- cubic Rh [Fm-3m], Rh-site Ag impurity at the 60° dislocation (b = 1/2⟨110⟩), b = 1/2⟨110⟩, line direction ⟨110⟩, slip plane (111), defect spacing of 8.0 Å along the line: PBEsol shortest interatomic distance to Ag at the core 2.64 angstrom, net charge of Ag at the dislocation core from Löwdin population analysis 0.47 e, distance of the lowest-energy site from the dislocation core centre 3.0 angstrom, excess Voronoi volume of its most stable site in the clean dislocation core 7.3 %
- cubic Al [Fm-3m], silver on the aluminum sublattice at the γus configuration for (111) slip by 1/6[11-2]: r2SCAN dNN(Ag), site closest to fault plane 2.803 angstrom, distance between Ag and its closest neighboring atom, far from the fault 2.836 angstrom, defect relaxation volume away from the fault, in the bulk-like region 1.8 Å³